Computed values

Q: What does HSE06 give for the (110) surface of ScRhCuAl [F-43m] (10.9 Å film)?
A: The work function is 3.9 eV.

Task: estimate the HSE06+D3 result for an ultrathin sheet of MoWSe2Te2 [Cm, no. 8] (layer number N = 1).
Answer: ionization potential 5.3 eV

Task: estimate the LDA result for the (100) surface of BaCaCdAs2 [Cmc21] (6.6 Å film).
Answer: calculated smallest direct gap 0.347 eV

Q: What does r2SCAN give for the (010) face of AlIn3N2As2 [Cm, no. 8] (5.5 Å thin film)?
A: The ionization potential is 5.1 eV.

Q: What does HSE06 give for the (001) face of NiRhY4 [C2/c, no. 15] (7.6 Å thin film)?
A: The density of states within about 0.2 eV of the Fermi level is 0.787 states/eV per atom.

Task: estimate the rMS-RPBEl result for a (010) slab of lead(IV) sulfide (PbS2) (roughly 10 Å in thickness, outermost Pb sites occupied by Mn).
Answer: work function 4.6 eV

Q: What does r2SCAN give for a neutral vacancy on the F sublattice (site 1 of 3) in MnScF5 [C2/c, no. 15] (pure-element reservoirs, 28-atom supercell)?
A: The formation energy is 6.6 eV.

Q: What does PBEsol give for a Pd atom occupying a Pt lattice site (site 1 of 4) in Pt9ZrMg2 [P4/mmm, no. 123] (sublattice concentration 1/18)?
A: The density of states within about 0.4 eV of the Fermi level is 0.680 states/eV per atom.